First-principles data

VTiNiS4 (Cm, monoclinic) by r2SCAN → average Bader volume per Ni atom 10.2 Å3, average Bader volume per Ti atom 8.9 Å3, average Bader volume per V atom 9.7 Å3, average Bader volume per S atom 21.4 Å3
Al2Ru3B2 (Cmmm, orthorhombic) by r2SCAN → average Bader volume per Ru atom 18.0 Å3, average Bader volume per Al atom 4.8 Å3, average Bader volume per B atom 7.1 Å3